AlN(0001), with NH2 on three in four of the top Al atoms and NH3 on the rest, reaction Hacac → C5H7O2* + H* (Hacac = acetylacetone (enol)), 1.00 nm² cell, gas at 10 Pa / transition-state theory on rev-vdW-DF2//r²SCAN+rVV10 (remark: this method missed its lab check on sticking probabilities; from a constrained structure, not a true saddle; the polar slab has an unscreened field; with estimated vibrations) / Arrhenius activation energy of the reaction from the adsorbed state (250 °C) 0.66 eV / log10 of the rate constant of the reaction from the adsorbed state in s⁻¹ (250 °C) 6.5 / log10 of the reverse rate constant in s⁻¹ (250 °C) 7.3 / log10 of the forward rate per site in s⁻¹, ignoring the reverse reaction (250 °C) -1.9
a-In–Ga–Zn–O with cation ratio In:Ga:Zn = 3:1:1, O atom (bonded to 1 In and 2 Ga; 3.14 Å from the defect) at interstitial H (charge -1; as H on metal; nearest metals In at 1.9 Å, In at 1.9 Å, Ga at 2.7 Å, Zn at 3.0 Å and Zn at 3.0 Å) / LAK on r²SCAN geometries (remark: such values missed their lab check; a learned potential made the glass; usually not the lowest form at this charge; includes a lasting rearrangement of the glass) / quadrupole coupling C_Q of ¹⁷O 3.38 MHz
bare tungsten(110), reaction HfI4 → HfI3* + I* at a full inhibitor layer of aniline (bound by aniline → C6H6N* + ½ H2; 2.0 per nm²), less one molecule per cell,, 1.48 nm² cell / rev-vdW-DF2//r²SCAN+rVV10 (remark: not checked against measurements; from a constrained structure, not a true saddle) / transition-state energy (relative to the separated reactants) -4.28 eV / shift of the transition-state energy by the inhibitor (inhibited less uninhibited surface, each at its best site) 0.42 eV
bare copper(111), reaction RuO4 → RuO3* + O* at a full inhibitor layer of hexafluoroacetylacetone (enol) (bound by Hhfac → C5HO2F6* + ½ H2; 2.7 per nm²), 1.48 nm² cell, gas at 10 Pa / transition-state theory on optB88-vdW//r²SCAN+rVV10 (remark: not checked against measurements; an unconfirmed saddle; the inhibitors move aside, over an unknown barrier; the product can fall back, so it assumes a further step that takes 1 s; with estimated vibrations) / log10 of the net rate per site in s⁻¹, ignoring competing reactions (150 °C) -10.4 / log10 of the net rate per site in s⁻¹, ignoring competing reactions (250 °C) -8.3 / log10 of the net rate per site in s⁻¹, ignoring competing reactions (350 °C) -6.9